Computed values

selenium atom replacing silicon at film site 1, with 2 titanium and 2 silicon neighbours, in wide sample 9 of an amorphous Ti₀.₅₀Si₀.₅₀ contact to silicon
functional: HSE06 (VASP, unrelaxed)
segregation energy relative to the bulk: -2.12 eV
electron SBH shift: -0.109 eV

interfacial Si hop via Si⁰-Si³⁺-O in Si(001)/SiO₂ (model A, entry #1, 2.39 Å Si-Si bond, 118° Si-O-Si angle)
functional: hybrid DFT (HSE06)
ΔEf referenced to the same atom in the Si crystal: 3.57 eV
E_final − E_initial for the jump: 0.830 eV

O adsorbed on monolayer Al on Pd(111)
functional: the mean of r²SCAN and BEEF-vdW
O chemisorption energy at 1/4 ML: -4.55 eV
O–surface stretching frequency at 1/4 ML: 435 1/cm
surface–subsurface layer swap energy with adsorbed O: 1.3 eV per atom

P-on-Si defect in atomic layer 3 (site 2, next to 4 Si atoms) of the Si/amorphous Zr₀.₅₀Si₀.₅₀ junction, sample 2
functional: HSE06 + spin-orbit coupling
segregation energy relative to the bulk: -0.75 eV
electron SBH shift: 0.049 eV

I hopping along Si³⁺-Si³⁺-O in amorphous SiO2 with an oxygen vacancy (entry 3: Si-Si 2.32 Å, Si-O-Si 119°)
functional: HSE06 (CP2K, on relaxed structures)
ΔEf referenced to the same atom in the Si crystal: -1.97 eV

B-on-Si defect in atomic layer 4 (site 4, next to 4 Si atoms) of the Si/amorphous Ti₀.₃₃Si₀.₆₇ junction, sample 4
functional: a tunnelling model on HSE06 + spin-orbit coupling
log₁₀ of the contact resistance-area product in Ω·cm²: -9.43

a Σ7 twist (0001) grain boundary in Ru
functional: r²SCAN (CP2K, on a learned potential's structure, transmission mesh ang: 130)
specific resistance AR: 0.541 fΩ m²

Cs hop NH (O site) → Si⁴⁺ → O in a-SiO₂ (model A, around site 116, Si-O-Si = 154° and 141°)
functional: HSE06 (VASP, on a learned potential's structure)
E_final − E_initial for the jump: 1.34 eV

Ge migration along O-Sn-O (Sn substituting for Si⁴⁺) at the Si(110)/SiO₂ interface under +2.0% strain (model D, around site 16, Si-O-Si angles 129° and 152°)
functional: hybrid DFT (HSE06)
ΔEf referenced to the same atom in the Si crystal: 1.29 eV
E_final − E_initial for the jump: 0.230 eV

(10-11) grain boundary in Ru with C at interstitial site 3, in a 2-fold supercell
functional: r²SCAN (VASP, on a learned potential's structure, cutoff ev: 450, mesh ang: 32, semicore: True)
E_seg per defect: -0.35 eV
grain boundary energy: 0.38 J/m²

Se migration along the Si⁰-Si²⁺-O path at the Si(001)/SiO₂ interface under -1.5% strain (model B, entry 55, Si-Si bond length 2.36 Å, Si-O-Si bond angle 153°)
functional: HSE06 (VASP, on a learned potential's structure, mesh: 2)
energy barrier for the hop: 2.36 eV

boron diffusion via the Si⁰–Si²⁺–O pathway at the SiO₂/Si(110) interface (model E, entry 30, d(Si–Si) = 2.35 Å, ∠Si–O–Si = 138°, charge q = +1)
functional: HSE06 (VASP, on relaxed structures, arrangements: 3)
formation energy referenced to the atom in crystalline Si and the host in the same charge state: 1.52 eV